We ran DFT (r2SCAN) on BSi2As (space group I-42d, No. 122) ((001)-plane biaxial strain: +1.5%) and found that its total energy per atom referenced to zero strain is 5.226 meV/atom and its avg. in-plane stress (+ = tension) is 3.381 GPa.